| formula | space group | case | functional | remark | result |
|---|---|---|---|---|---|
| 4H-silicon carbide | - | W incorporated on the C sublattice (WC), 4H polytype, C(h) site, +3 charge state, 1 unpaired electron, off-site W akin to an interstitial adjacent to a vacancy, 1×10^20 cm⁻³ defects, no phonon–carrier scattering, directional average | r2SCAN + T-matrix and Boltzmann transport | this method missed its lab check on dopants that give free carriers; the defect's scattering is probably a little low; leaves out scattering by the defect's spin or reorientation | lattice thermal conductivity at 300 K (with only the defect's force-constant change) 151 W/(m K) |
| Al3Ti | I4/mmm | randomly placed Ti atoms on Al sites, D022 structure, 3.1 per 100 lattice sites, or 4% of the Al sites, begun with parallel moments, atoms at rest, averaged over directions, two spin channels in parallel | r2SCAN + Kubo-Greenwood on PBEsol geometries | spin mixing could raise it; this functional tends to overestimate metals' moments; relaxed without spin | residual resistivity 70.8 μΩ cm; residual resistivity per defect concentration 23 μΩ cm per % of sites |